- PbSrSc4O8 (space group P-31m), on the lattice of BaSrSc4O8: DSH calculated band-gap energy 5.45 eV
- samarium nickel silicide SmNiSi (space group I41md, #109): HSE calculated band-gap energy 0.00 eV
- NOTa (space group C2/m, #12), (100) biaxial strain, ε = +0.8%: r²SCAN E(ε) − E(0) 1.855 meV/atom, direction-averaged in-plane stress σ_ip (positive for tension) 2.957 GPa
- Nb2O9SiY2 (space group C2/m, #12), lattice fixed to that of La2Nb2SiO9: HSE calculated minimum direct band gap 1.079 eV
- indium gallium aluminum nitride InGa3Al2N6 (space group R3, #146): r²SCAN+D3(BJ) (remark: doubtful: it includes the strain energy of another functional's geometry) formation energy from the elements -0.88 eV atom⁻¹
- Ag2Sn3GeTe6 (space group C2/m): PET-OMAD-S (machine-learned potential) shear modulus (VRH average) 22.10 GPa, Young's modulus (Voigt–Reuss–Hill average) 57.95 GPa, Poisson's ratio (Voigt–Reuss–Hill average) 0.311, aggregate compressional wave velocity V_P 3.345 km/s, polycrystalline transverse sound velocity 1.751 km/s, Debye temperature from elastic wave velocities 194.2 K
- iron titanium telluride FeTi2Te4 (space group C2/m, #12): vdW-DF-C09 formation energy from the elements -0.46 eV atom⁻¹
- ordered KRu2As1.5P0.5 (space group Amm2, #38): SevenNet-l3i5 (machine-learned potential) K_0 38 GPa